Compound, System, Functional, Remark, Result
the reaction Ir(acac)3* + H* → Ir(acac)2* + Hacac* on Al/Ir-terminated IrAl(110), "Hacac: acetylacetone (enol), acac: acetylacetonate", rev-vdW-DF2, this method puts whole depositions too far uphill, "reaction energy E_rxn, non-interacting separate adsorbates -1.91 eV"
clean TiN(100), "reaction Hf(NEtMe)4 → Hf(NEtMe)3* + NEtMe* (Hf(NEtMe)4 = tetrakis(ethylmethylamido)hafnium), in-plane cell area 1.16 nm²", r2SCAN+rVV10, not checked against measurements, reaction energy from the separated reactants to the adsorbed products -2.39 eV